Formula, System, Functional, Remark, Result
gaseous Fe(cod)(CO)3, "cod: 1,5-cyclooctadiene", PBE0-D3(BJ), -, shortest Fe-C distance (centre to ligand) 1.751 Å; longest Fe-C distance (centre to ligand) 2.187 Å; intrinsic atomic orbital charge on the central Fe 0.62 e; Bader charge on the central Fe 0.72 e
gaseous FeCpMe(CO)2, -, PBE0-D3(BJ), -, shortest Fe-C distance (centre to ligand) 1.739 Å; longest Fe-C distance (centre to ligand) 2.100 Å; intrinsic atomic orbital charge on the central Fe 0.70 e; Bader charge on the central Fe 0.81 e
gaseous Fe(C4H6)(CO)2⁺, "doublet, cation of: (butadiene)dicarbonyliron", ωB97X-D3(BJ), a ground state's spin is unsure, shortest Fe-C distance (center to ligand) 1.852 Å; longest Fe-C distance (center to ligand) 2.252 Å; C-Fe-C angle 92 degrees; C-Fe-C4H6 angle 134 degrees
gaseous Fe(C4H6)⁺, "quartet, cation of: (butadiene)iron", ωB97X-D3(BJ), -, shortest Fe-C distance (center to ligand) 2.183 Å; longest Fe-C distance (center to ligand) 2.190 Å
gaseous Fe(CO)3(N2)⁻, "doublet, anion of: tricarbonyl(dinitrogen)iron", ωB97X-D3(BJ), -, shortest Fe-C distance (center to ligand) 1.769 Å; longest Fe-C distance (center to ligand) 1.774 Å; Fe-N distance (center to ligand) 1.856 Å; smallest C-Fe-C angle 97 degrees; largest C-Fe-C angle 114 degrees; smallest C-Fe-N angle 105 degrees
gaseous FeCpMe(CO), name: carbonyl(cyclopentadienyl)(methyl)iron, ωB97X-D3(BJ), -, shortest Fe-C distance (center to ligand) 1.810 Å; longest Fe-C distance (center to ligand) 2.217 Å; C-Fe-C angle 94 degrees; smallest C-Fe-Cp angle 131 degrees; largest C-Fe-Cp angle 135 degrees
gaseous Fe(CO)3(NMe3)⁻, "doublet, anion of: tricarbonyl(trimethylamine)iron", ωB97X-D3(BJ), -, shortest Fe-C distance (center to ligand) 1.762 Å; longest Fe-C distance (center to ligand) 1.772 Å; Fe-N distance 2.138 Å; smallest C-Fe-C angle 100 degrees; largest C-Fe-C angle 119 degrees; smallest C-Fe-N angle 108 degrees
gaseous FeCp(OH)⁻, "quartet, anion of: (cyclopentadienyl)(hydroxo)iron", ωB97X-D3(BJ), -, shortest Fe-C distance (center to ligand) 2.278 Å; longest Fe-C distance (center to ligand) 2.523 Å; Fe-O distance 1.880 Å; Cp-Fe-O angle 171 degrees